DFT results

Task: estimate the WC result for Ge13C3 (space group R3m) (remark: doubtful: it includes the strain energy of another functional's geometry).
Answer: enthalpy of formation 0.46 eV per atom

Q: What does PBEsol+SOC give for UPt2In (space group I4/mmm) (+3% biaxial strain in the (001) plane, other dimensions held)?
A: The magnetic moment per atom is 0.00 μB per atom.

Q: What does MACE-MPA-0 (machine-learned potential) give for ThCuSbO (space group P4/nmm)?
A: The enthalpy of formation is -1.78 eV per atom.

Task: estimate the DFT (LDA) result for Al2TeO6 (space group P-31m) (+3% biaxial strain in the (11-20) plane, other dimensions held).
Answer: calculated band gap 1.30 eV

Q: What does BEEF-vdW give for Cu2CdGeSe2Te2 (space group Fmm2) (uniaxial strain ε = -2.4% along [100])?
A: The volume is 27.2 A^3/atom.

Task: estimate the Stillinger-Weber (force field) result for Cd2ZnSSe2 (space group Cmc21) (uniaxial strain ε = +2.4% along [100]).
Answer: volume 25.2 A^3/atom

Task: estimate the DFT-r2SCAN result for Hf2W2N3 (space group Imm2).
Answer: volume 11.9 A^3/atom

Q: What does DFT-PBEsol give for SrCaPd2Al4Si2 (space group C2)?
A: The density of states within about 0.2 eV of the Fermi energy is 0.294 states/eV per atom.

Q: What does DFT (LDA) give for CdCu2ZnO4 (space group Pmm2) (lattice fixed to that of MgCu2ZnO4)?
A: The density of states within about 0.2 eV of the Fermi energy is 0.352 states/eV per atom.

Q: What does HISS give for Ru7Si2O12 (space group C2/c) (lattice fixed to that of Fe7Si2O12)?
A: The magnetic moment per atom is 0.19 μB per atom.

Q: What does DFT-PBEsol give for Hf2CoNiSi4 (space group Pm)?
A: The enthalpy of formation is -0.71 eV per atom.

Task: estimate the MGGAC result for hexagonal ZrO ((0001) plane strained biaxially by +1%).
Answer: density of states within about 0.2 eV of the Fermi energy 0.028 states/eV per atom

Q: What does DFT-r2SCAN give for Li2NbVS4 (space group P-6m2)?
A: The bulk modulus is 85 GPa.

Task: estimate the LDA (VWN) result for IrSn (space group Pm-3m) (remark: doubtful: it includes the strain energy of another functional's geometry).
Answer: energy relative to the P63/mmc phase 320.0 meV/atom

Task: estimate the DFT-r2SCAN result for PdRu7Ge4 (space group P-3m1) (remark: doubtful: it includes the strain energy of another functional's geometry).
Answer: enthalpy of formation -0.04 eV per atom

Q: What does PET-MAD-S 1.6 (machine-learned potential) give for CaYAg2Ga4 (space group Amm2) (uniaxial strain ε = -4.5% along [100])?
A: The volume is 19.1 A^3/atom.